GaN (gallium nitride) [P6_3mc], gallium recoil atom, wurtzite-type, 192-atom supercell at 0 K, one trajectory with recoil energy 27.1 eV, recoil atom 4-fold coordinated by N, moving toward one bonding partner ~3° off their bond axis, 3° from head-on with a bonding partner, polar angle 108° from c, N atom 1.9 Å along the launch line and 0.1 Å off it | r²SCAN (remark: not checked against measurements) | E_stored (relaxed defect configuration): 14.16 eV
InGaZnO4 (IGZO), oxygen recoil atom, Ga/Zn-ordered layered cell with b shortest and c longest, coordinated by 2 Ga and 2 Zn, 182-atom cell, 0 K, kick direction [1 -0.3 -0.75], 42° off the closest bond direction, missing the O atom 2.6 Å downrange by 0.3 Å, one MD trajectory at 24.8 eV recoil energy | HSE06 on r2SCAN geometries (remark: not checked against measurements) | E_stored (relaxed defect configuration): 6.05 eV